Calculated properties

Q: What does DFT (PBEsol) give for the Ni-Ag-Cu compound NiAg2Cu4 (space group I4mm) (-1.5% biaxial strain in the (001) plane)?
A: The electronic density of states near the Fermi level (within about 0.2 eV) is 0.371 states/eV per atom and the energy difference ΔE with respect to the unstrained lattice is 0.757 meV atom⁻¹.

Task: estimate the DFT (PBEsol) result for Hf3Cr2N5 (space group R-3m).
Answer: mass density 11.63 g cm⁻³, average distance from each atom to its closest neighbor 2.141 Å, lattice parameter a 3.130 Å, unit-cell parameter c 35.80 Å and mean Cr-site bond distance (CN = 6) 2.102 Å

Task: estimate the rSCAN result for LaAlNb2O8 (space group Cm).
Answer: calculated E_gap 3.35 eV

Q: What does DFT (PBEsol) give for the barium titanium niobium oxide Ba2TiNbO6 (space group P-3m1)?
A: The E_f is -2.93 eV atom⁻¹.